Calculations on cubic Al3 As4 In1 (P-43m) with r²SCAN yield an energy of formation of -0.56 eV per atom.

Calculations on Mn3O4 (I41/amd) with r2SCAN+U, by a search for non-collinear orders yield a net moment with spins free to turn of 0.00 μB per formula unit.

With r²SCAN, we obtain for the (0001) surface of Hf3PtC2 (P63/mmc) a work function of 4.04 eV.

With r2SCAN+rVV10, we obtain for La2ZnNiS6 (P1) an energy of formation of -1.49 eV per atom.

Calculations on the monoclinic tellurium(IV) oxide (10-1) surface (P2_1/c) with r2SCAN+D4 yield a surface energy of 0.21 J/m².

Calculations on monoclinic Mg1 Ni1 Pt1 S4 Zn1 (Pc) with r2SCAN+rVV10 yield a volume of 17.5 Å³ per atom.

With r²SCAN, we obtain for orthorhombic Hf1 O4 Zn2 (Pbcn) an energy of formation of -2.44 eV per atom.

Calculations on monoclinic Br4 Li1 Tl1 (P2_1/c) with r2SCAN+rVV10 yield a net moment of 0.00 μB per atom.

With r²SCAN, we obtain for cubic Al1 Au2 Mg1 (Fm-3m) a net moment of 0.00 μB per atom.

Calculations on Na2Cd2OTe2 (P63/mmc) with r²SCAN yield a density of 4.87 g/cm³, an energy above competing phases of 41 meV/atom and a cohesive energy of 2.63 eV/atom.

Calculations on orthorhombic Co1 In1 Zn2 (Pnma) with r²SCAN yield a calculated band gap of 0.00 eV.

With r²SCAN, we obtain for monoclinic Ca3 Sb4 Y2 (P2_1) a net moment of 0.00 μB per atom.

Calculations on cubic Co2 Si1 Zn1 (Fm-3m) with PBEsol+DMFT at 600 K with a fixed double counting, paramagnetic yield a paramagnet's gap by DMFT of 0.0 eV, a mass enhancement by DMFT of 1.50, an electronic heat capacity coefficient γ by DMFT, per formula unit of 7.0 mJ/(mol K²), a largest instantaneous local moment along one axis by DMFT of 1.33 μB and a lasting local moment by DMFT of 0.20 μB.

With r2SCAN+D4, we obtain for trigonal Ge2 Sb4 Se3 (P-3m1) a net moment of 0.00 μB per atom.

Calculations on cubic Ag3 Bi2 Sn5 (I-43m) with r2SCAN+rVV10 yield a calculated band gap of 0.00 eV.

With PBEsol+DMFT at 600 K with a fixed double counting, we obtain for orthorhombic Co5 Ge3 Ni1 (Pnma) (double counting: fixed, bands: pbesol, kelvin: 600) a magnetic ions' share of the states at the poorer edge of the gap by DMFT, taken as 0 if there is no gap or a wide band sets it of 0.00 %.

With r2SCANh, we obtain for NaThTaO5 (P4/nmm) a calculated band gap of 5.86 eV.

With r²SCAN, we obtain for VNi6Al (P4/mmm) a bulk modulus of 222 GPa.

With the RPA on formation and cohesion (on r2SCAN's orbitals), we obtain for rhombohedral Al1 C4 N1 Si4 (R3m) a formation energy by the RPA of -0.57 eV per atom and a cohesive energy by the RPA of 6.00 eV per atom.

Calculations on orthorhombic Fe1 Mg2 Mo2 O8 Sc1 (Pmma) with r2SCAN+U yield a largest atomic moment of 3.75 μB, a magnetisation of 0.00 T and a lead of parallel spins over the best other order of -193 meV per magnetic atom.

Calculations on orthorhombic C1 Fe2 Sn1 Th1 (Cmcm) with r²SCAN yield a volume of 17.2 Å³ per atom.

With a learned potential, on a structure that the potential relaxed and DFT didn't, we obtain for monoclinic B1 Be2 N1 O6 (C2) a volume by a learned potential, on a structure that it relaxed and DFT didn't of 10.35 Å³ per atom, a formation energy by a learned potential, on a structure that it relaxed and DFT didn't of -2.012 eV per atom and an energy above rivals by a learned potential, on a structure that it relaxed and DFT didn't of -15 meV per atom.

Calculations on rhombohedral Mn1 P5 Sc3 Ti1 (R-3m) with r2SCAN+rVV10 yield an energy of formation of -1.38 eV per atom.

With r²SCAN, we obtain for orthorhombic Be1 Ga2 N4 Si1 (Pmn2_1) a net moment of 0.00 μB per atom.